Calculated properties

Within HSE06, monoclinic Al3BN2P2 (space group Pm, monoclinic) (remark: doubtful: it includes the strain energy of another functional's geometry) is found to have a formation enthalpy of -0.8 eV/atom.
cubic GaZnMg (space group F-43m, cubic) was studied in AM05, where its formation enthalpy equals 0.0 eV/atom.
rhombohedral Zn2Cd2Be3Se7 (space group R3m, rhombohedral) was studied in PET-OMAD-S (machine-learned potential), where its formation enthalpy equals -0.6 eV/atom.
rhombohedral PdCoSi4 (space group R-3m, rhombohedral) was studied in PET-OMat-S (machine-learned potential), where its formation enthalpy equals -0.3 eV/atom.
Within PBEsol, rhombohedral Sn3Bi2P6 (space group R3m, rhombohedral) is found to have a formation enthalpy of 0.0 eV/atom.
Within HSE06, orthorhombic Ag2GeSiS4 (space group Fmm2, orthorhombic) is found to have a formation enthalpy of -0.4 eV/atom.
Within r2SCAN+D3(BJ), CaTe3 (space group Aea2) (remark: doubtful: it includes the strain energy of another functional's geometry) is found to have a formation enthalpy of -0.8 eV/atom.
Within PET-OMAD-S (machine-learned potential), rhombohedral Al4PSb3 (space group R3m, rhombohedral) is found to have a formation enthalpy of -0.2 eV/atom.